Crystal  Symmetry  Theory  Lowest optical phonon at the zone centre (negative if imaginary) [cm⁻¹]
trigonal In3AlAs2Sb2  P3m1  LDA  27.38